Simulation summary

PET-OMat-S (machine-learned potential) gives Mn2Ga2Sn (space group P-3m1) a C$_{44}$ of 33.45 GPa, a VRH Poisson's ratio of 0.293, a polycrystalline P-wave velocity of 4.436 km s⁻¹, a transverse acoustic velocity v$_T$ in polycrystalline form of 2.401 km s⁻¹ and a Debye temperature Θ$_D$ from the average sound velocity of 310.4 K. PET-MAD-S 1.6 (machine-learned potential) predicts that Al1 Cs1 Te2 (space group I4/mcm) has a C$_{44}$ of 9.75 GPa, a VRH Poisson's ratio of 0.256, a polycrystalline P-wave velocity of 2.704 km s⁻¹, a transverse acoustic velocity v$_T$ in polycrystalline form of 1.549 km s⁻¹ and a Debye temperature Θ$_D$ from the average sound velocity of 152.9 K. PET-MAD-S 1.6 (machine-learned potential) predicts that Mg3Lu3Ir2Au (space group P-62m) has a C$_{44}$ of 52.84 GPa, a maximum phonon frequency at Γ (simulation cell) of 320.6 cm^-1, a VRH Poisson's ratio of 0.341, a polycrystalline P-wave velocity of 3.547 km s⁻¹, a transverse acoustic velocity v$_T$ in polycrystalline form of 1.742 km s⁻¹ and a Debye temperature Θ$_D$ from the average sound velocity of 215.0 K. EAM (force field) gives Mo2 Ta3 (space group I4/mmm) a C$_{44}$ of 95.06 GPa, a VRH Poisson's ratio of 0.328, a polycrystalline P-wave velocity of 4.719 km s⁻¹, a transverse acoustic velocity v$_T$ in polycrystalline form of 2.389 km s⁻¹ and a Debye temperature Θ$_D$ from the average sound velocity of 310.2 K. PET-OMat-S (machine-learned potential) gives Fe4 Hf5 Pd1 (space group P4/mmm) a C$_{44}$ of 55.96 GPa, a VRH Poisson's ratio of 0.323, a polycrystalline P-wave velocity of 4.363 km s⁻¹, a transverse acoustic velocity v$_T$ in polycrystalline form of 2.229 km s⁻¹ and a Debye temperature Θ$_D$ from the average sound velocity of 295.2 K. PBEsol predicts that NaMg2AlSe4 (space group I-42m) has a C$_{44}$ of 20.55 GPa, a maximum phonon frequency at Γ (simulation cell) of 359.8 cm^-1, a VRH Poisson's ratio of 0.366, a polycrystalline P-wave velocity of 4.038 km s⁻¹, a transverse acoustic velocity v$_T$ in polycrystalline form of 1.858 km s⁻¹ and a Debye temperature Θ$_D$ from the average sound velocity of 210.1 K. SevenNet-l3i5 (machine-learned potential) gives Ti4PtZn (space group P4/mmm) a C$_{44}$ of 62.05 GPa, a VRH Poisson's ratio of 0.376, a polycrystalline P-wave velocity of 4.878 km s⁻¹, a transverse acoustic velocity v$_T$ in polycrystalline form of 2.172 km s⁻¹ and a Debye temperature Θ$_D$ from the average sound velocity of 287.7 K. PET-OMAD-S (machine-learned potential) gives As2 Mg1 Zr2 (space group P4/mbm) a C$_{44}$ of 90.03 GPa and a VRH Poisson's ratio of 0.230.